HfRh6Si4 (P-6m2, No. 187), cobalt substitutional on rhodium (5-fold site), 1 in 18 / DFT (r2SCAN) / density of states within about 0.4 eV of the Fermi energy: 0.399 states/eV per atom
Mo2Mn2CrFe (C2/m, No. 12) / MGGAC / density of states within about 0.4 eV of the Fermi energy: 1.187 states/eV per atom
D03 Fe3Ga (Fm-3m, No. 225) / DFT (r2SCAN) (remark: doubtful: the average over energy may be far from the value at the Fermi level itself, and can even change the other way) / density of states within about 0.4 eV of the Fermi energy: 0.747 states/eV per atom
AgInSbS4 (Imma, No. 74) / HSEsol / density of states within about 0.4 eV of the Fermi energy: 0.269 states/eV per atom